Simulation summary

Ni2In3 in P-3m1, Zr substituting for In (11-fold site), 1 in 27
functional: r²SCAN
remark: doubtful: the k-mesh, or the interpolation on it, may be too coarse
a-axis length: 4.392 Å
cell length c: 5.287 Å

Ti10Ga6C in P-31m, Ta dopant on a Ti site (TaTi) (site 1 of 3), doped with 10% tantalum
functional: r²SCAN
a-axis length: 7.587 Å
cell length c: 5.309 Å
mean dopant–neighbour distance over the 8 closest atoms: 2.697 Å
relative variation of the volume per atom: 0.471 %

SiO2 in I-42d, Fe dopant on a Si site (FeSi), doped with 25% iron
functional: r²SCAN
remark: doubtful: the cells may differ in a second way, such as a distortion that only some of them made, so their differences needn't come from the stated change
a-axis length: 4.950 Å
cell length c: 7.709 Å
mean dopant–neighbour distance over the 4 closest atoms: 1.774 Å
relative variation of the volume per atom: 5.559 %

Y8AuGe5 in I-4, As dopant on a Ge site (AsGe) (site 1 of 2), 1-in-10 replacement
functional: r²SCAN
a-axis length: 8.814 Å
cell length c: 8.907 Å
mean dopant–neighbour distance over the 8 closest atoms: 3.074 Å
relative variation of the volume per atom: -0.303 %

Al4Nb3C6 in R-3m
functional: r²SCAN
a-axis length: 3.258 Å
cell length c: 47.81 Å

CaF2 in Fm-3m, Hf substituting for Ca, 1 in 8
functional: HSE06
a-axis length: 5.455 Å
mean dopant–neighbour distance over the 8 closest atoms: 2.347 Å
relative variation of the volume per atom: -0.712 %

NiCuAl2 in Fm-3m, Zn dopant on a Cu site (ZnCu), 1-in-8 replacement
functional: r²SCAN
a-axis length: 5.823 Å
mean dopant–neighbour distance over the 8 closest atoms: 2.564 Å
relative variation of the volume per atom: 0.674 %

RhCu2Al3 in P-3m1
functional: r²SCAN
a-axis length: 4.184 Å
cell length c: 5.159 Å

HfNbN in P4/nmm
functional: r²SCAN
a-axis length: 3.285 Å
cell length c: 7.813 Å
theoretical density: 11.24 g/cm3
average nearest-neighbor distance: 2.199 Å
mean Nb NN distance: 2.220 Å

ScInN2 in C2/c, Si substituting for N (next to 3 In and 3 Sc), 1 in 16
functional: r²SCAN
a-axis length: 11.39 Å
lattice parameter b: 6.532 Å
cell length c: 5.734 Å
mean dopant–neighbour distance over the 6 closest atoms: 2.491 Å
relative variation of the volume per atom: 4.939 %

HfTi4NbN6 in Pm, Sn dopant on a Ti site (SnTi) (site 4 of 4), 1-in-8 replacement
functional: r²SCAN
a-axis length: 5.356 Å
lattice parameter b: 3.106 Å
cell length c: 7.487 Å
mean dopant–neighbour distance over the 6 closest atoms: 2.176 Å
relative variation of the volume per atom: 2.908 %

CrPd6In in Pmmm, Ga substituting for In, 1 in 4
functional: PBEsol
a-axis length: 3.885 Å
lattice parameter b: 3.894 Å
cell length c: 7.793 Å
mean dopant–neighbour distance over the 12 closest atoms: 2.754 Å
relative variation of the volume per atom: -1.023 %

ZrNb2Fe9 in R-3m
functional: PBEsol
a-axis length: 4.724 Å
cell length c: 23.02 Å

LiC2O2 in C2/m, Si dopant on a C site (SiC) (site 2 of 2), 1-in-20 replacement
functional: HSE06
a-axis length: 7.390 Å
lattice parameter b: 9.560 Å
cell length c: 3.326 Å
average distance from the impurity site to its closest neighbour: 1.551 Å
relative variation of the volume per atom: 1.557 %

HgZn3S3Te in P3m1, P dopant on a S site (PS) (next to 3 Hg and 1 Zn), 1-in-12 replacement
functional: r²SCAN
a-axis length: 4.005 Å
cell length c: 13.36 Å
mean dopant–neighbour distance over the 4 closest atoms: 2.380 Å
relative variation of the volume per atom: -0.505 %

TiSnPt2Se8 in P3m1, Sb dopant on a Sn site (SbSn), 1-in-4 replacement
functional: r²SCAN+D3(BJ)
a-axis length: 3.714 Å
cell length c: 22.81 Å
mean dopant–neighbour distance over the 6 closest atoms: 2.731 Å
relative variation of the volume per atom: 0.259 %